Calculated properties

compound; space group; system; method; surface formation energy [J/m2]
layered alpha-lithium metaaluminate(10-14) slab; -; -; DFT-r2SCAN; 1.1
LaRuGe3; I4mm; (100) surface; r²SCAN+rVV10; 1.4